Simulation summary

According to HSE06, La2Rh [R-3m] has an elastic constant C13 of 19.80 GPa, an elastic constant C33 of 25.58 GPa, an elastic constant C44 of 13.55 GPa, a Poisson's ratio (Hill average) of 0.289, a longitudinal speed of sound in a polycrystal of 2.702 km/s and a transverse speed of sound in a polycrystal of 1.471 km/s.

At the r2SCAN level, C2 Ge5 Hf1 Si6 [R3m] shows a density of states within about 0.4 eV of the Fermi level of 0.113 states/eV per atom.

At the HSE06 level, cubic BaZrO3 [Pm-3m] (uniaxially strained by +2% along [001]) shows a theoretical smallest direct gap of 4.857 eV. When unstrained BaZrO3 (cubic perovskite, Pm-3m) is measured, the smallest direct gap is 5.3 eV (Gamma-Gamma).

At the r2SCAN level, Al3 Ga1 In1 P5 [Imm2] (+1% equibiaxial strain in (001), other strain components zero) shows a static dielectric constant of 10.6.